Simulation summary

- amorphous indium zinc oxide with an atomic In:Zn ratio of 1:1, O atom (bonded to 1 In and 3 Zn at 1.95 to 2.16 Å), quenched sample no. 4, free of defects: r²SCAN with semicore states (remark: such values missed their lab check; a learned potential made the glass) ¹⁷O quadrupole coupling constant (C_Q) 2.97 MHz
- amorphous InGaZnO₄ cooled from the melt at 270 K/ps, O atom (bonded to 2 In and 1 Zn at 1.93 to 2.11 Å), quenched sample no. 2, free of defects: HSE06 on r²SCAN geometries (remark: such values missed their lab check; a learned potential made the glass) ¹⁷O quadrupole coupling constant (C_Q) 5.73 MHz
- amorphous InGaZnO_x (In/Ga/Zn molar ratio 5/1/6), O atom (bonded to 2 In and 1 Zn; 2.67 Å from the defect) at an O vacancy holding one H (charge +1; as H on metal; the missing O was bonded to 2 In and 2 Zn; nearest metals Zn at 2.0 Å, In at 2.2 Å, Zn at 2.2 Å, In at 2.3 Å and Ga at 3.7 Å): LAK on r²SCAN geometries (remark: such values missed their lab check; a learned potential made the glass) ¹⁷O quadrupole coupling constant (C_Q) 4.93 MHz
- amorphous InGaZnO_x (In/Ga/Zn molar ratio 1/1/2), O atom (bonded to 1 In and 3 Zn; 3.03 Å from the defect) at an O vacancy (charge +2; the missing O was bonded to 1 In and 2 Ga; nearest metals In at 2.2 Å, Ga at 3.0 Å, Ga at 3.0 Å, Zn at 3.1 Å and Ga at 3.4 Å): r2SCAN meta-GGA (remark: such values missed their lab check; a learned potential made the glass) ¹⁷O quadrupole coupling constant (C_Q) -1.65 MHz, electric field gradient asymmetry parameter 0.68
- amorphous gallium zinc oxide with an atomic Ga:Zn ratio of 5:1, O atom (bonded to 2 Ga and 1 Zn; to 3 Ga without the defect; 2.82 Å from the defect) at an O vacancy holding one H (charge +1; as H on metal; the missing O was bonded to 2 Ga and 1 Zn; nearest metals Ga at 1.9 Å, Ga at 2.0 Å, Ga at 3.2 Å, Ga at 3.3 Å and Zn at 3.5 Å): r2SCAN meta-GGA (remark: such values missed their lab check; a learned potential made the glass) ¹⁷O quadrupole coupling constant (C_Q) 5.36 MHz, electric field gradient asymmetry parameter 0.07
- amorphous indium gallium oxide with an atomic In:Ga ratio of 1:1, O atom (bonded to 3 In at 2.03 to 2.11 Å), quenched sample no. 4, free of defects: r²SCAN with semicore states (remark: such values missed their lab check; a learned potential made the glass) ¹⁷O quadrupole coupling constant (C_Q) 5.52 MHz
- amorphous InGaZnO_x (In/Ga/Zn molar ratio 3/1/1), O atom (bonded to 3 In and 1 Zn at 2.07 to 2.20 Å), quenched sample no. 2, free of defects: HSE06 on r²SCAN geometries (remark: such values missed their lab check; a learned potential made the glass) ¹⁷O quadrupole coupling constant (C_Q) 2.60 MHz
- amorphous InGaZnO_x (In/Ga/Zn molar ratio 2/2/1), O atom (bonded to 1 In, 2 Ga and 1 Zn at 1.90 to 2.22 Å), quenched sample no. 3, free of defects: LAK on r²SCAN geometries (remark: such values missed their lab check; a learned potential made the glass) ¹⁷O quadrupole coupling constant (C_Q) -2.72 MHz
- amorphous InGaZnO_x (In/Ga/Zn molar ratio 3/1/2), O atom (bonded to 1 In and 2 Ga at 1.86 to 2.11 Å), quenched sample no. 1, free of defects: LAK on r²SCAN geometries (remark: such values missed their lab check; a learned potential made the glass) ¹⁷O quadrupole coupling constant (C_Q) 5.06 MHz
- amorphous In-Ga-Zn oxide (In:Ga:Zn = 2:1:1), O atom (bonded to 3 In; 3.68 Å from the defect) at an O vacancy (charge +2; the missing O was bonded to 2 In and 1 Zn; nearest metals In at 2.2 Å, Zn at 2.4 Å, In at 2.4 Å, In at 3.1 Å and Zn at 3.2 Å): LAK on r²SCAN geometries (remark: such values missed their lab check; a learned potential made the glass) ¹⁷O quadrupole coupling constant (C_Q) 5.15 MHz
- amorphous In-Ga-Zn oxide (In:Ga:Zn = 1:2:1), O atom (bonded to 2 In, 1 Ga and 1 Zn; 2.93 Å from the defect) at an O vacancy holding one H (charge +1; as H on metal; the missing O was bonded to 1 Ga and 3 Zn; nearest metals Zn at 1.7 Å, Zn at 1.9 Å, Zn at 2.1 Å, Ga at 2.7 Å and In at 3.5 Å): LAK on r²SCAN geometries (remark: such values missed their lab check; a learned potential made the glass) ¹⁷O quadrupole coupling constant (C_Q) -2.09 MHz
- amorphous Ga2O3, O atom (bonded to 3 Ga; 2.58 Å from the defect) at an O vacancy (charge 0; the missing O was bonded to 3 Ga; nearest metals Ga at 1.4 Å, Ga at 1.5 Å, Ga at 2.3 Å, Ga at 3.2 Å and Ga at 3.6 Å): r2SCAN meta-GGA (remark: such values missed their lab check; a learned potential made the glass) ¹⁷O quadrupole coupling constant (C_Q) 5.70 MHz, electric field gradient asymmetry parameter 0.36